elementary step AlH2F* → AlHF* + H* at the Al/Ir-terminated (110) surface of IrAl | optB88-vdW//rev-vdW-DF2 (remark: the same calculation in rev-vdW-DF2 missed its lab check; a bond is so stretched that an adsorbate may be little more than its pieces) | ETS − EIS, with the adsorbed reactant as initial state: 0.12 eV
β-N4Si3, Fe_i, total spin moment of 2 μB in the 0 charge state and 3 μB in the -1 charge state, with a metastable structure in the 0 charge state | hybrid DFT (HSE06) (remark: a lower electronic state was found) | acceptor ionization energy (0/−1): 2.77 eV | (0/−1) level's depth below the conduction band minimum: 3.00 eV
gas-phase formation of SiH3SiHCl2 and H2 from SiH2Cl2 and SiH4 by silylation | PBE0-D3(BJ)//ωB97X-D3(BJ) (remark: not checked against measurements) | H(TS) − H(separated reactants) at 298 K on the singlet (S = 0) surface: 246.1 kJ/mol
hafnium in place of an titanium atom in amorphous Ti42C17N41, mean value over the sites sampled | PBEsol on r2SCAN geometries (remark: not checked against measurements; a learned potential made the glass; some hops differ from the host atom's; sites were chosen for an easy hop of the host's atom) | binding energy to a neighboring Ti vacancy (positive = attractive): 0.22 eV | ΔEa vs Ti self-diffusion, vacancy hop (barrier difference − binding): -0.12 eV
oxygen vacancy with incorporated hydrogen near the interface between amorphous Al2O3 and the amorphous InGaZn4O7 beneath it, d_int = 1.9 Å (in a-Al2O3, from interface #1) | DFT (r2SCAN) (remark: one site in one model; shallow levels aren't counted; the passivant doesn't stay bonded at the defect) | thermodynamically stable charge state for all Fermi levels in the gap of amorphous InGaZn4O7: 3 e
Si3N4 on Si(001), Si atom (bonded to 1 H at 1.50 Å and 4 N at 1.78 to 1.91 Å; bonded to the added H; 1.5 Å into the amorphous Si3N4 from the interface) at interstitial H (charge -1; 1.1 Å into the amorphous Si3N4 from the interface) in a stack | PBEsol ΔSCF on HSE06 geometries (remark: atoms' shifts narrowly missed their lab check; one small model of the interface; the frozen core made Si's shifts 12% too large in test molecules; includes this model's interface dipole) | ΔEB(Si 2p) referenced to the mean EB inside the Si without the defect: 1.24 eV | initial-state Si 2p CLS vs. the mean line of the defect-free Si interior: 0.19 eV | Si 2p BE shift due to core-hole screening, relative to the mean line inside the Si in the absence of the defect: 1.05 eV
F solute at the CSL-matched Mo(110)‖Ti(0001) interface, Γ = 1/1.05 atoms/nm², 15:14 interface supercell, twisted by 0.4°, Ti lattice strained 1.4% and -0.6% | DFT (PBEsol) (remark: the same calculation in r2SCAN missed its lab check; an idealized interface, with no sites tried inside the Ti; the partner has distorted; a lower, rearranged form isn't counted) | Rice-Wang change in work of separation per solute atom, solute on the Mo fracture surface (negative if embrittling): -0.39 eV
the gas-phase reaction InMe2(CH2tBu) → InMe2 + CH2tBu | ωB97M(2)//PBE0-D3(BJ) (remark: not checked against measurements) | bond dissociation enthalpy (BDE) at 298 K: 261.5 kJ/mol
AlNi (Pm-3m), freestanding 0.43-nm-thick (100)-oriented thin film, 3 atomic planes, top and bottom surfaces terminated by aluminum | RPBE on rescaled r2SCAN geometries | Fermi-level DOS per atom: 0.608 states/(eV atom)
amorphous Ga-Zn-O with Ga:Zn = 1:2, Ga atom (neighbours O at 1.87, 1.88, 2.08 and 2.09 Å; nearest metal Zn at 2.85 Å; 1.94 Å from the defect) with the most spin in its sphere at an O vacancy (charge +1; the missing O was bonded to 1 Ga and 3 Zn; nearest metals Ga at 1.9 Å, Zn at 2.2 Å, Zn at 2.3 Å, Zn at 2.5 Å and Zn at 3.5 Å) | DFT (r2SCAN) (remark: not checked against measurements; a learned potential made the glass; it may ionize in a larger cell; this method's Ga and In couplings were 30 to 70% too small in two measured radicals; the isotropic part lacks core polarization; this form is never the stable one in HSE06) | isotropic hyperfine parameter for ⁶⁹Ga: 2533 MHz | smallest-magnitude ⁶⁹Ga A-tensor principal value: 2477 MHz | ⁶⁹Ga hyperfine principal value (intermediate in magnitude): 2480 MHz | ⁶⁹Ga hyperfine principal value (largest in magnitude): 2642 MHz
gas-phase reaction MoCl4Br⁻ → MoCl3Br + Cl⁻ | ωB97M-V//ωB97X-D3(BJ) (remark: not checked against measurements; far from the other functionals) | D(0 K): 2.52 eV
InGaZnO4 quenched into the amorphous state at 3 K ps⁻¹, In atom (bonded to 5 O and 1 H; to 6 O without the defect; 2.27 Å from the defect) at an O vacancy holding two H (charge +2; as one H on metal and a hydroxyl; the missing O was bonded to 2 In and 1 Ga; nearest metals Ga at 1.9 Å, In at 2.0 Å, In at 2.3 Å, Ga at 3.3 Å and Zn at 3.6 Å) | LAK on r2SCAN geometries (remark: such values missed their lab check, which had only other elements; a learned potential made the glass) | ¹¹⁵In nuclear quadrupole coupling constant (C_Q): 253 MHz